DFT results

crystal  case  method  remark  Ti 4s AO contribution to the excess-electron MO (optimized anion) [%]  Ti 3d AO contribution to the excess-electron MO (optimized anion) [%]  added-electron orbital character not attributable to occupied free-atom shells (geometry-optimized anion) [%]  rms radius of the anion orbital holding the extra electron after geometry relaxation [Å]
gaseous TiMeCl  name: chloro(methyl)titanium  ωB97M-V//ωB97X-D3(BJ)  a ground state's spin is unsure  51  40  7  2.2